compound & space group & case & theory & remark & hole effective mass (harmonic mean over directions) [m₀] \\
\hline
Sr$_3$Bi$_2$O$_8$ & R$\bar{3}$m & - & r2SCAN meta-GGA & - & 0.942 \\
Ag$_3$SCl & R3 & - & r2SCAN meta-GGA & - & 2.121 \\
TiGeSi$_4$N$_8$ & Pm & - & r2SCAN meta-GGA & - & 1.083 \\
SnGeSi6 & Pm & +1.5% uniaxial strain along [010], other dimensions held & DFT (PBEsol) & doubtful: the gap is so narrow that the bands may be inverted & 0.162 \\
MnPS$_3$ & C2/m & - & DFT-LDA & doubtful & 1.026 \\
Pb2P2O7 & P21/c & +4.5% biaxial strain in the (001) plane & GLLB-SC & - & 1.336 \\
K$_2$PdCl$_4$ & P4/mmm & - & DFT (PBEsol) & doubtful & 2.650 \\
W$_2$Se$_3$S & - & ultrathin sheet & DFT (PBEsol) & - & 0.442 \\
Ga$_5$PAs$_4$ & R3m & (0001) biaxial strain, ε$_∥$ = +1.5%, ε$_⊥$ = 0 & r2SCAN meta-GGA & - & 0.132 \\
Cu$_2$Al$_2$S$_3$Se & C2 & - & DFT (PBEsol) & - & 0.536 \\
Mg$_2$Zn$_2$S$_3$Se & Amm2 & under biaxial strain of +2% in the (100) plane & PW91 & - & 0.507 \\
Sn$_4$S$_2$TeSe & Pm & under biaxial strain of +2.4% in the (001) plane & optB88-vdW & - & 0.969 \\